{"formula": "initially bare amorphous HfO₂ surface with O replaced by 2 Cl (5.0 per nm²)", "case": "recoil ejection of HfCl4 from the surface, Hf at z_top − 1.94 Å (z_top = highest atom), HfCl₄ kicked as one unit along the outward normal with its shared ligands, bonded to the surface via 1 Hf-O, 1 Hf-Cl and 1 Cl-Hf, A = 1.19 nm², T = 0 K", "xc": "RPBE on r²SCAN geometries", "remark": "not checked against measurements; a learned potential made the glass", "neutral HfCl₄ removal energy at frozen geometry [eV]": 2.38}
{"formula": "H-terminated Si(111) (one H per surface Si) after addition of 1.7 HF per nm²", "case": "recoil ejection of Si(SiH)F2 from the surface, surface-normal impulse toward the vacuum on all of Si(SiH)F₂, linked to the slab by 3 Si–Si bonds, its Si located 2.98 Å below the uppermost atom, 1.15 nm² cell at 0 K", "xc": "PBEsol on r²SCAN geometries", "remark": "the same calculation in r2SCAN missed its lab check on differences between elements' cohesive energies", "neutral Si(SiH)F₂ removal energy at frozen geometry [eV]": 6.96}